Calculated properties

Ba<sub>2</sub>CeN<sub>2</sub> in R-3m
functional: r²SCAN+rVV10
max. atomic moment: 0.52 μ_B
net magnetization: 0.00 T
unsigned degree of spin polarisation at E<sub>F</sub>: 0.00 %
lowest energy among non-FM spin configurations, referenced to FM: -8 meV per magnetic atom

BaSn<sub>2</sub>P<sub>2</sub> in R-3m
functional: HSE06
theoretical bandgap energy: 0.17 eV

Cs2AuTl2In3Ga in Imm2
functional: r²SCAN+rVV10
density: 7.46 g cm⁻³
atomisation energy per atom: 2.53 eV/atom
density of states at the Fermi energy: 0.422 per eV per atom

GaAl<sub>3</sub>O<sub>6</sub> in Ia-3
functional: r²SCANh
volume: 9.0 A^3/atom

Ag<sub>3</sub>Au<sub>2</sub>Zn<sub>2</sub> in R-3m
functional: r2SCAN
total magnetic moment per atom: 0.00 μ_B/atom

Li<sub>2</sub>MgSiS<sub>4</sub> in Pnma
functional: HSE06
theoretical smallest valence-to-conduction band separation at the same k-point: 4.68 eV
density: 2.03 g cm⁻³
E<sub>hull</sub> (compound itself excluded from the hull): 26 meV per atom

Cu2MoO4 in C2/c, (11-1) surface, sites: 1
functional: RPA, on RPBE's structures
remark: relaxed again to a b axis 16% longer than its try's
RPA adsorption energy of CO: -0.33 eV
RPA adsorption energy of H<sub>2</sub>O: -0.30 eV
E<sub>ads</sub>(CO) − E<sub>ads</sub>(H<sub>2</sub>O) (RPA): -0.03 eV

Ru<sub>6</sub>PdPt<sub>6</sub>Cu<sub>3</sub>Au<sub>5</sub> in Cm
functional: r2SCAN
density: 16.33 g cm⁻³
E<sub>hull</sub> (compound itself excluded from the hull): 61 meV per atom
atomisation energy per atom: 5.01 eV/atom
density of states at the Fermi energy: 0.72 per eV per atom

L12 Ni<sub>3</sub>Pt
functional: r2SCAN
max. atomic moment: 0.91 μ_B
net magnetization: 0.70 T
unsigned degree of spin polarisation at E<sub>F</sub>: 76 %
lowest energy among non-FM spin configurations, referenced to FM: 83 meV per magnetic atom
experiment: saturation moment per atom = 0.38 μB (Cu3Au type (L1_2), ordered, annealed, ordered; extrapolated to 0 K)

Ba6Mg19In4 in F-43m, interstitial H
functional: BEEF-vdW
H binding energy (one added atom): 0.81 eV
relaxation volume Ω<sub>rel</sub> of an interstitial hydrogen atom: -12.2 Å^3
net spin moment change of the simulation cell after inserting one hydrogen atom: 0.00 μ_B

TlMg3In5Te12 in I-4
functional: r²SCAN+rVV10
bulk modulus K: 27 GPa

Pd<sub>7</sub>Te<sub>3</sub> in C2/m
functional: r2SCAN
total magnetic moment per atom: 0.00 μ_B/atom